Calculated properties

| formula | system | method | remark | result |
|---|---|---|---|---|
| a 3-layer stack of BN in Ab Bc Ab stacking | sites lettered from the bottom, anions in capitals | optB86b-vdW | not checked against measurements | interplanar spacing across the van der Waals gap between layers 1 and 2 from the bottom 3.259 Å; interplanar spacing across the van der Waals gap between layers 2 and 3 from the bottom 3.259 Å |
| F_O in amorphous In-Ga-Zn-O (In:Ga:Zn = 2:1:1) | mean across sites | DFT (r2SCAN) | a learned potential made the glass; not checked against measurements | energy change on filling the oxygen vacancy from ½F<sub>2</sub> (charge 0 before and +1 after, Fermi level at the conduction band edge, negative if favourable) -4.80 eV; energy change on filling the oxygen vacancy from ½F<sub>2</sub> (charge +2 before and +1 after, Fermi level at the conduction band edge, negative if favourable) -4.48 eV |
| the Σ73 (830)[001] symmetric tilt grain boundary in fcc Al | - | LAK + Landauer transport | the same calculation in r2SCAN missed its lab check | area-normalized resistance 0.356 fΩ m²; mean reflection coefficient for electrons 33.2 %; Landauer conductance per unit area 0.9345 ×10¹⁵ S/m² |
| gaseous SnF4(OMe2)⁻ | doublet, in loosely held pieces, anion of: (dimethyl ether)tetrafluorotin | ωB97X-D3(BJ) | - | distance between the closest pair of tin and fluorine atoms 1.952 Å; Sn–O distance 4.887 Å |